{"compound": "orthorhombic HfO2", "space_group": "Pca2_1", "system": "substitutional Ti on the Hf site, charge -2, spin 1, about C1 symmetry, nucleus: Hf with 7 O at 2.06 to 2.22 Å, 3.45 Å from the atom with the most spin", "method": "PBEsol on HSE06 geometries", "remark": "hardly checked against measurements for such a metal; the electron may be partly the host's own; the isotropic part lacks core polarization", "¹⁷⁷Hf Fermi contact hyperfine interaction [MHz]": 5.60, "¹⁷⁷Hf anisotropic hyperfine parameter b (A∥ = a + 2b) [MHz]": -0.28}